At the DFT (PBEsol) level, SiO$_{2}$ (silicon dioxide) (space group Ima2) (remark: doubtful) shows a cell length a of 9.831 angstrom, a lattice parameter b of 8.638 angstrom and a unit-cell parameter c of 5.147 angstrom.
Measurements on unstrained HfSiO4 (amorphous) find a band gap of 6.0 eV. At the HSE06@PBE level, HfSiO4 (space group I-4m2) (-1.5% biaxial strain in the (001) plane) shows a calculated VBM–CBM gap of 5.8 eV.
According to r2SCAN meta-GGA, InCu2VF7 (space group Imma) has a net magnetization of 0.3 Bohr magnetons per atom.
According to r2SCAN meta-GGA, TaWNb$_{2}$P$_{4}$ (space group Amm2) has an average volume per atom of 16 Å3/atom.